DFT results

crystal  space group  functional  remark  volume per atom [A^3/atom]
Pb6SSe2Te3  Pmm2, #25  GAM  doubtful: the cells may differ in a second way, such as a distortion that only some of them made, so their differences needn't come from the stated change  36
Cd2S3Zn  Pmn2_1, #31  r²SCAN+D4  -  23